DFT results

Calculations on Mo on Al's site in wurtzite AlN in P63mc (charge -1, 4 unpaired electrons, no free-carrier scattering, 1e20 defects/cm³, averaged over directions) with r2SCAN + T-matrix and Boltzmann transport (remark: this method missed its lab check on dopants that give free carriers; the defect's scattering is probably a little low; leaves out scattering by the defect's spin or reorientation; rough, as an atom is too loosely held to be harmonic) yield a κph at 300 K for a 20 nm phonon-boundary scattering length of 27.6 W/(m·K), a κph at 300 K for a 100 nm phonon-boundary scattering length of 54.2 W/(m·K) and a κph at 300 K for a 1000 nm phonon-boundary scattering length of 77.8 W/(m·K). Calculations on SiH3CH3* on CO-precovered Ni-terminated δ-Ni2Si(100) (cell axes ordered b < a < c, 5.7 CO per nm²) (in-plane cell area 1.05 nm²) with RPBE//rev-vdW-DF2 (remark: the same calculation in rev-vdW-DF2 missed its lab check on clean surfaces; the layer rearranges into a higher form than its reference, and a lower one may exist; it may split as it lands) yield an E_ads − E_ads(clean surface), positive if weaker of 0.58 eV. With r2SCAN on HSE06 geometries, we obtain for bismuth substituting for gallium in β-gallium oxide (charge +1, spin 1/2, on the Ga site with 6 O at a mean 2.00 Å, about Cs symmetry, nucleus: O with 3 Ga at 1.89 to 2.12 Å and 1 Bi at 2.25 Å, 2.25 Å from the atom with the most spin, mean of 2 alike) a ¹⁷O quadrupole coupling constant of -1.95 MHz and a spin-up minus spin-down electron count in the atom's Voronoi cell of 0.090 electrons. Calculations on Al on Si's site next to Ga on Si's site in alpha-quartz SiO2 in P3221 (in its lowest form at each charge) with DD-r2SCAN (remark: the pair may not be bound; not checked against measurements) yield a lowest eigenvalue of the elastic dipole tensor in charge state -2, with the Fermi level at the VBM (positive for lattice expansion) of 1.2 eV, a median eigenvalue of Pij for q = -2 and EF = Ev (positive = lattice expansion) of 3.0 eV and a largest principal elastic dipole component, q = -2, Fermi level referenced to and set at the VBM (positive sign for lattice dilation) of 6.2 eV.